Calculated properties

* CdGe2I6 (P-31m), neutral Ge vacancy, Ge-rich: r2SCAN+rVV10 defect formation energy 1.7 eV
* Sc5GeAs2 (Pnma), nonmagnetic calculation: r2SCAN+rVV10 energy of formation -1.1 eV per atom
* Ti2MoPb (Fm-3m), (331) facet: r2SCAN meta-GGA surface energy 1.6 J/m²
* Ga2SbAs (I-42d): r2SCAN meta-GGA bulk modulus 62 GPa